Calculations on NPTaTi (I-4m2) with LDA (remark: doubtful: the cell and its end members may not have kept one structure) yield an E$_{mix}$ (ref. TaTiN$_{2}$ and TaTiP$_{2}$, both P4/mmm) of 329.2 meV atom⁻¹.